First-principles data

Within r2SCAN, a Se-on-I substitution (Se_I) in La5Sn3I (P6_3/mcm) (1/4 substitution) is found to have a density of states within about 0.4 eV of the Fermi level of 0.763 states/eV per atom.

A neutral Ca antisite on the Pt site (Ca_Pt) in Ca2Pt2Pd2P3 (I-4m2) (simulation box of 36 atoms) was studied in OFR2, where its density of states within about 0.4 eV of the Fermi level equals 0.364 states/eV per atom.

A N-on-C substitution (N_C) (site 1 of 2) in Hf4C3O (Cmmm) (1/12 substitution) was studied in HSE06, where its density of states within about 0.4 eV of the Fermi level equals 0.188 states/eV per atom.

Within HISS, W substituting for Ti (5-fold site) in Ti4N3 (Cmmm) (1 in 16) is found to have a density of states within about 0.4 eV of the Fermi level of 0.333 states/eV per atom.

A Ge-on-Si substitution (Ge_Si) in Mg3Si2 (P4/mbm) (1/16 substitution) was studied in r²SCAN+SOC, where its density of states within about 0.4 eV of the Fermi level equals 0.263 states/eV per atom.

Within r²SCAN+SOC, Ta2RuCo5 (Cmmm) is found to have a density of states within about 0.4 eV of the Fermi level of 0.926 states/eV per atom.

Within r2SCAN, a neutral Ga antisite on the Zr site (Ga_Zr) (site 1 of 2) in Zr6GaAl (P-6m2) (simulation box of 48 atoms) is found to have a density of states within about 0.4 eV of the Fermi level of 0.818 states/eV per atom.

Within WC, HfV2H4 (I4_1/a) is found to have a density of states within about 0.4 eV of the Fermi level of 0.504 states/eV per atom.

Neutral interstitial C (C_i) in TaTi2C2Si (P-3m1) (simulation box of 48 atoms) was studied in EV93, where its density of states within about 0.4 eV of the Fermi level equals 0.280 states/eV per atom.

Within r2SCAN, HfZrW4 (F-43m) is found to have a density of states within about 0.4 eV of the Fermi level of 0.423 states/eV per atom, a shear modulus (Hill average) of 97.50 GPa, a Young's modulus (Hill average) of 255.9 GPa, an elastic constant C11 of 340.1 GPa, an elastic constant C12 of 171.3 GPa and an elastic constant C44 of 107.4 GPa.

CaPtGe (P21/c) was studied in optB86b-vdW, where its density of states within about 0.4 eV of the Fermi level equals 0.287 states/eV per atom.

A Na-on-Al substitution (Na_Al) in NiAs-type aluminum arsenide (dopant: Na, 6.25%) was studied in r²SCAN+SOC, where its density of states within about 0.4 eV of the Fermi level equals 0.310 states/eV per atom.

A neutral vacancy on the Pt sublattice (V_Pt) in Pt6Ga8Si (R-3) (simulation box of 30 atoms) was studied in PBEsol, where its density of states within about 0.4 eV of the Fermi level equals 0.249 states/eV per atom.

Within r2SCAN, a Zn-on-Fe substitution (Zn_Fe) in iron indium selenide (FeIn2Se4) (I-42m) (1/5 substitution) is found to have a density of states within about 0.4 eV of the Fermi level of 0.097 states/eV per atom, a spin polarisation near the Fermi level of -98.76 %, a net spin moment of the cell of 16 μB and a largest spin moment on one atom of 3.432 μB.

A Bi-on-Ti substitution (Bi_Ti) (site 3 of 3) in Hf2ZrTi3N6 (Cm) (dopant: Bi, 11.1%) was studied in HSE06 (remark: doubtful: the cells may differ in a second way, such as a distortion that only some of them made, so their differences needn't come from the stated change), where its density of states within about 0.4 eV of the Fermi level equals 0.211 states/eV per atom.

A neutral W antisite on the Cr site (W_Cr) in W5CrN6 (P3m1) (simulation box of 48 atoms) was studied in r2SCAN, where its density of states within about 0.4 eV of the Fermi level equals 0.584 states/eV per atom, its spin polarisation near the Fermi level equals 0.24 %, its net spin moment of the cell equals 6.289 μB and its largest spin moment on one atom equals 1.725 μB.